First-principles data

crystal, symmetry, system, method, remark, result
NbMoTe4, Amm2, -1.6% uniaxial strain along [100], r2SCAN+rVV10, -, electronic density of states near the Fermi level (within about 0.2 eV) 0.572 states/eV per atom; strain energy per atom 2.378 meV/atom; stress along the uniaxial loading direction (positive for tension) -1.770 GPa
trigonal ZnGa2GeO6, P-3m1, -, SevenNet-l3i5+D3(BJ) (machine-learned potential), -, elastic stiffness coefficient c44 24.46 GPa; Poisson's ratio (Voigt–Reuss–Hill average) 0.298
Fe5CoRh2, P42/mmc, -, HSE06, -, net magnetization 2.38 μB per atom
1T-SiTe2, P-3m1, -, HSE06+D3(BJ), "doubtful: the k-mesh, or the interpolation on it, may be too coarse", electronic density of states near the Fermi level (within about 0.2 eV) 0.314 states/eV per atom